First-principles data

ZrFe6P4 (space group P-6m2, hexagonal)
functional: HSE06
density of states within about 0.4 eV of the Fermi level: 0.260 states/eV per atom

Ag12CuIn3 (space group P4/mmm, tetragonal), uniaxially strained by +1.2% along [110]
functional: r2SCAN
density of states within about 0.4 eV of the Fermi level: 0.287 states/eV per atom
uniaxial stress, positive in tension: 1.103 GPa

CrPt9Ag2 (space group P4/mmm, tetragonal), ↑↓↑↓ spin stacking of (001) planes
functional: PBEsol
density of states within about 0.4 eV of the Fermi level: 1.048 states/eV per atom
largest spin moment on one atom: 2.362 μB
energy relative to the ferromagnetic start: 8.50 meV per Cr atom

Ag4Fe2Sn2Se7S (space group Pm, monoclinic)
functional: LDA
density of states within about 0.4 eV of the Fermi level: 0.441 states/eV per atom
largest spin moment on one atom: 3.028 μB

IrGa (space group Pnma, orthorhombic)
functional: SOGGA
remark: doubtful: it relaxed to a cell whose proportions differ from the given one's by over 8%
density of states within about 0.4 eV of the Fermi level: 0.594 states/eV per atom

C14H8AuP6O2 (space group P-1), at 3 GPa
functional: rev-vdW-DF2
density of states within about 0.4 eV of the Fermi level: 0.089 states/eV per atom

Ag3InGa2Se6 (space group C2/m)
functional: r2SCAN
density of states within about 0.4 eV of the Fermi level: 0.284 states/eV per atom

La4Zn4SiGe3 (space group C2, monoclinic)
functional: LDA
density of states within about 0.4 eV of the Fermi level: 0.555 states/eV per atom

GdCo2Ge2 (space group I4/mmm), +4.5% shear strain between [001] and [100]
functional: PBEsol+SOC
density of states within about 0.4 eV of the Fermi level: 0.756 states/eV per atom
largest spin moment on one atom: 6.772 μB
largest orbital moment on one atom, in size: 0.049 μB

TaNbCo (space group P4/nbm, tetragonal)
functional: r2SCAN+rVV10
density of states within about 0.4 eV of the Fermi level: 0.889 states/eV per atom

Cu2GeTe3 (space group Cc, monoclinic)
functional: r2SCAN
density of states within about 0.4 eV of the Fermi level: 0.195 states/eV per atom

FePbGe (space group P4/mbm)
functional: r2SCAN
density of states within about 0.4 eV of the Fermi level: 0.564 states/eV per atom
spin polarisation near the Fermi level: -30.55 %
largest spin moment on one atom: 2.748 μB

Ba2Nb5O9 (space group P4/mmm), +3% biaxial strain in the (001) plane, other dimensions held
functional: HSE06
density of states within about 0.4 eV of the Fermi level: 0.124 states/eV per atom
energy relative to the unstrained cell: 34.98 meV/atom
mean in-plane stress, positive in tension: 13.06 GPa

Ba4ZrTaRu2O12 (space group R-3m, rhombohedral), +1% biaxial (0001) strain at constant perpendicular cell length
functional: PBEsol
remark: doubtful: the average over energy may be far from the value at the Fermi level itself, and can even change the other way
density of states within about 0.4 eV of the Fermi level: 0.296 states/eV per atom
spin polarisation near the Fermi level: -64.52 %

Nb3Ti2Se7Te3 (space group P3m1)
functional: vdW-DF2
density of states within about 0.4 eV of the Fermi level: 0.552 states/eV per atom

NbMoCo10 (space group P312, trigonal), pressurized to 1.5 GPa
functional: PBEsol
density of states within about 0.4 eV of the Fermi level: 1.341 states/eV per atom
spin polarisation near the Fermi level: -26.96 %
largest spin moment on one atom: 1.041 μB

CoFe8Pd3 (space group P2/m, monoclinic)
functional: HSEsol
density of states within about 0.4 eV of the Fermi level: 0.322 states/eV per atom
spin polarisation near the Fermi level: -36.43 %
largest spin moment on one atom: 3.446 μB

Y6As2P3Te (space group C2/m, monoclinic)
functional: PBEsol
density of states within about 0.4 eV of the Fermi level: 0.205 states/eV per atom
shear modulus (Hill average): 56.72 GPa
Young's modulus (Hill average): 139.3 GPa
Poisson's ratio (Hill average): 0.228
longitudinal speed of sound in a polycrystal: 5.502 km/s
transverse speed of sound in a polycrystal: 3.267 km/s

ordered Ag4Al1.5Ga1.5 (space group Pm, monoclinic), Pm chemical order, 29% hetero-pairs
functional: r2SCAN
density of states within about 0.4 eV of the Fermi level: 0.268 states/eV per atom
energy relative to the Pm order with 67% unlike pairs: -2.622 meV/atom

La12CoAuIn4 (space group P-62m, hexagonal)
functional: r2SCAN
density of states within about 0.4 eV of the Fermi level: 1.113 states/eV per atom

LiNbIrAl (space group P-42m), -1.6% biaxial strain in the (100) plane
functional: LDA
density of states within about 0.4 eV of the Fermi level: 0.255 states/eV per atom

Lu2SbTe (space group Fd-3m)
functional: SCAN+rVV10
density of states within about 0.4 eV of the Fermi level: 0.352 states/eV per atom

PtAuAg10 (space group Cm), +1.6% uniaxial strain along [010], other dimensions held
functional: LDA
density of states within about 0.4 eV of the Fermi level: 0.296 states/eV per atom

Pd9NiAg2 (space group P4/mmm, tetragonal), biaxially strained by -3% in the (001) plane
functional: PBEsol+SOC
density of states within about 0.4 eV of the Fermi level: 1.254 states/eV per atom
largest orbital moment on one atom, in size: 0.082 μB